Simulation summary

a-InGaZnO4 (cooling rate 270 K/ps), O atom (bonded to 1 In, 1 Ga and 2 Zn; 3.61 Å from the defect) at an O vacancy holding one H (charge -1; as H on metal; the missing O was bonded to 1 In, 1 Ga and 2 Zn; nearest metals Ga at 1.9 Å, Zn at 2.4 Å, Zn at 2.5 Å, In at 2.9 Å and Ga at 3.4 Å)
functional: DFT-r2SCAN
remark: such values missed their lab check; a learned potential made the glass; it may ionize in a larger cell; metals trap two of the electrons, and in HSE06 such forms are almost never as stable as charge +1
nuclear quadrupole coupling constant C_Q of ¹⁷O: -1.70 MHz
electric field gradient asymmetry parameter: 0.48